Computed values

crystal & case & method & shortest bond length Ti-O [Å] & longest bond length Ti-O [Å] & height above the adsorbate-free surface's top heavy atom [Å] \\
\hline
bare Mo(110) slab & Ti atom (bonded to 4 O) of intact adsorbed Ti(OiPr)4, coverage = 0.65/nm2 & r2SCAN+rVV10 & 1.82 & 2.02 & 2.5 \\